Simulation summary

When the band of the Si-O stretch of OH bonded to Si (mixed with the bend of OH bonded to Si; motion of the slab's own bonds; the higher in wavenumber of 2 such; one mode per cell) at the reacting site before the step O-H* + O-SiH3* → (O)2SiH2* + H2 (earlier: SiH3(NiPr2) binds at O-H and loses NiPr2 as HNiPr2) on amorphous SiO₂ with 4.1 OH/nm² (1.5 nm² surface cell) is calculated with PBEsol (remark: not checked against measurements; one small patch, and a learned potential made the glass), the surface-normal component of the infrared intensity per cell is 3.4 km/mol.